| formula | method | remark | result |
|---|---|---|---|
| Os/c-BN(001) stack | r²SCAN with HSE06 band edges | this method failed its lab check | n-type Schottky barrier height 3.51 eV; p-type Schottky barrier height 2.27 eV |
| Cr2AlC(0001) [P6_3/mmc]/SnO2(101) [P4_2/mnm] interface | r²SCAN+rVV10 | this method failed a lab check: work of separation | ideal work of separation (W_sep) 4.08 J/m^2 |
| Ta3Hf–a-Al2O3 interface | r2SCAN | a learned potential made the glass; this method failed a lab check: effective work function on HfO₂ | effective work function of the metal on the dielectric 3.697 eV |
| Ti5Si3(0001) [P6_3/mcm]/IrGe4(10-10) [P3_121] interface | r²SCAN+rVV10 | - | ideal work of separation (W_sep) 3.45 J/m^2; shortest interatomic distance across the interface 2.40 Å; work function difference (Ti5Si3 minus IrGe4) -1.70 eV |
| In(101) on MgF2(110) (rutile structure) | r²SCAN+rVV10 | - | separation between the metal and substrate slabs 2.46 Å |
| SrSn(010) [Cmcm]/InSe(0001) [P-6m2] interface | r²SCAN+rVV10 | - | shortest interatomic distance across the interface 3.12 Å; dipole potential step across the interface -2.23 eV |
| Zr(0001)/ThO2(111) (fluorite structure) interface | r²SCAN+rVV10 | - | separation between the metal and substrate slabs 1.27 Å |
| ZrO2(100) [Pca2_1]/BaNiF6(10-10) [R-3m] | r²SCAN+rVV10 with HSE06 band edges | - | valence band offset Ev(ZrO2) − Ev(BaNiF6) 2.54 eV; conduction band offset Ec(ZrO2) − Ec(BaNiF6) 4.06 eV |